Pb5SnSe4S2 in P2/m / PET-OMat-S (machine-learned potential) / polycrystalline shear wave velocity: 1.789 km/s / elastic Debye temperature θ_D: 194.0 K
BaMnAl3 in Pm-3m, neutral Al vacancy defect (VAl), 40-atom simulation cell, with respect to the elemental phases / DFT-LDA (remark: doubtful: it includes the strain energy of another functional's geometry) / E_form: 3.10 eV
BaAl2Te4 in P4/nbm, (100) surface plane, film 8.4 angstroms in thickness / HSE / mean distance to the closest neighbouring atom: 2.754 Å / slab thickness between the outermost nuclei: 7.294 Å / shortest interatomic contact: 2.613 Å
wurtzite BP, substitutional Au on the B site (AuB), 1 of 36 replaced / r²SCAN / substitution energy: 4.50 eV
ordered NbW0.5Mo0.5, thin (110)-oriented layer, ca. 9 Å thick, outermost molybdenum exchanged for chromium / GGA-PBEsol / work function Φ: 4.55 eV
Hf6TiC7 in R-3m, neutral native C interstitial (C_i), 42-atom simulation cell, with respect to the elemental phases / r²SCAN / E_form: 2.78 eV
Zr2PtGe in P21/m / GGA-PBEsol / formation enthalpy: -0.96 eV/atom
Ca4Pd2N in I4/mmm, (100) surface plane, film 11.7 angstroms in thickness / r²SCAN (remark: doubtful: the k-mesh, or the interpolation on it, may be too coarse) / density of states within about 0.2 eV of the Fermi energy: 0.417 states/eV per atom